Computed values

When InI (Cmcm, orthorhombic) is calculated with r2SCAN, the CBM effective mass is 0.25 m_e.
We ran LDA on GaB3N2Sb2 (Pmm2, orthorhombic) and found that its mean atomic volume is 14.6 Å^3/atom.